DFT results

r²SCAN gives Pd2CaSiP in I4mm an atomic volume of 17 Å³/atom.

HSE predicts that PbInCu10 in Pmmm (remark: doubtful: it includes the strain energy of another functional's geometry) has an E_f of 0.1 eV/atom.

r²SCAN predicts that CdZnY6N2 in P4/mmm (1/1 superlattice) has an atomic volume of 22 Å³/atom.

r²SCAN gives NiFeVHf in P4mm an E_f of -0.1 eV/atom.